DFT results

We ran r²SCAN on a defect pair of B on the Ga site and interstitial N (B_{Ga}–N_{i}) in wurtzite GaN (charge +3, atom: Ga with 4 N at 1.90 to 2.45 Å, 3.3 Å from the defect) and found that its ground-state partial charge on gallium from Bader analysis is 1.57 e and its change in Ga Bader charge relative to the perfect crystal is -0.04 e. We ran r²SCAN on a defect pair of Mg on the Ga site and Si on the As site (Mg_{Ga}–Si_{As}) in cubic GaAs (charge 0) and found that its mean QTAIM charge q(Ga) of 3 atoms 3.0 Å from the centre of the defect is 0.49 e, its mean QTAIM charge q(As) of 3 atoms 3.2 Å from the centre of the defect is -0.94 e, its mean QTAIM charge q(Ga) of 2 atoms 4.3 Å from the centre of the defect is 0.67 e, its mean QTAIM charge q(As) of 3 atoms 4.9 Å from the centre of the defect is -0.63 e and its mean QTAIM charge q(Ga) of 3 atoms 5.2 Å from the centre of the defect is 0.66 e. We ran r²SCAN on r²SCAN+rVV10 geometries on a surface Ga atom (bonded to 3 O, and to N of the adsorbate; 0.1 Å above the adsorbate-free surface's top heavy atom) beside reacted SiH(NMe2)3 (split into C4H12N2Si (on Ga and O), H (on Ga) and C2H6N (on Ga)) on pristine (010) facet of β-phase Ga2O3 (coverage 0.73 per nm²) (remark: the surface is metastable, as it has a lower form; other products may be lower) and found that its initial-state Bader charge of Ga (no core hole) is 1.84 e and its Bader atomic charge q(Ga) in the core-hole final state, hole charge counted is 2.21 e.